First-principles data

At the r²SCAN level, HfCd in P4/mmm, no. 123 shows an E_form of -0.08 eV/atom.
At the r²SCAN level, KCuTiS3 in Cmcm shows an E_form of -1.29 eV/atom.
According to r²SCAN, Ta2InC in R-3m, no. 166 has an E_form of -0.49 eV/atom.
At the r2SCAN+rVV10 level, Ba12Ag6Sn in Im-3 shows an E_form of -0.24 eV/atom.
At the r²SCAN level, Ba2GaTaO6 in P-3m1 shows an E_form of -3.00 eV/atom.
According to r²SCAN, Sc3Hf2B4C2H2 in R-3m, no. 166 has an E_form of -0.89 eV/atom.
According to r²SCAN, Pd3Cl8 in R-3m, no. 166 has an E_form of -0.57 eV/atom.
According to r²SCAN, CsGaS2-mC64 in C2/c has an E_form of -1.26 eV/atom.